| formula | space group | case | method | remark | surface energy γ [J/m^2] |
|---|---|---|---|---|---|
| Sr₅La₃Ru₄Ta₄O₂₄ | P1 | (111̄) facet | r2SCAN | - | 1.22 |
| α-YDS | - | (001) facet | r2SCAN | - | 0.93 |
| SrLaGaTiO₆ | R3 | (112̄0) facet | r2SCAN | - | 1.28 |
| IrB | P-6m2 | (20-21) surface | r2SCAN | - | 2.07 |
| LiSn₄Se₄S₄ | F4̄3m | (111) facet | r2SCAN | - | 0.21 |
| MgInAlSiO6 | P21 | (11-1) surface | r2SCAN | - | 1.31 |
| defect pyrochlore TlTaO₃ | - | (331) facet | r2SCAN | - | 0.87 |
| TaNi₄Be | I4/mmm | (001) facet, spin-unpolarized | r2SCAN | - | 2.60 |
| Fe₅Co₄ | I4/mmm | (107) facet | r2SCAN | - | 2.77 |
| BeInAlSiP₄ | I4̄ | (102) facet | r2SCAN | - | 0.99 |
| HgZnSn2P4 | I-42m | (114) surface | r2SCAN | may be polar | 0.70 |
| LaTiN2 | P4/nmm | (101) surface | r2SCAN | - | 1.30 |
| Fe₃Sn₄ | C2/m | (112) facet | r2SCAN | - | 1.00 |
| AlNb₃O₆ | P6₃22 | (0001) facet | r2SCAN | may be polar | 1.69 |
| LaC₉ | P3̄m1 | (0001) facet | r2SCAN+D4 | - | 0.19 |
| Ag2CO3 | P21/m | (10-1) surface | r2SCAN | - | 0.19 |
| WBO₄ | I4₁/amd | (101) facet | r2SCAN+U | - | 1.05 |
| MgZn₂Be₃S₆ | Pna2₁ | (110) facet | r2SCAN | - | 0.57 |
| Ag₇Hg(AsO₄)(SO₄)Te₂ | P2₁ | (100) facet | r2SCAN | - | 0.36 |
| magnesium telluride | F4̄3m | (211) facet | r2SCAN | - | 0.54 |
| Mo₄NiGe₃ | I4/mcm | (112) facet, spin-unpolarized | r2SCAN | - | 1.90 |
| Ti₃BeGe₄Sb₂ | P4/nmm | (001) facet | r2SCAN | - | 0.88 |
| Bi₃Mg₂Br₄ | P3 | (0001) facet | r2SCAN+rVV10 | - | 0.09 |
| YPtAs | P6̄m2 | (0001) facet | r2SCAN | - | 1.39 |